crystal  theory  remark  standard deviation across sites of the occupied Kohn–Sham defect state energy, in the -1 charge state [eV]
one H sitting in an O vacancy of amorphous Sn-Zn oxide having Sn:Zn = 1:2  DFT-r2SCAN  a learned potential made the glass; not checked against measurements; leaves out levels buried in the valence band; some of its traps are shallow in r2SCAN, and may ionise in a larger cell  0.43